DFT-r2SCAN gives AuInS2 (#166) a B_0 of 68 GPa.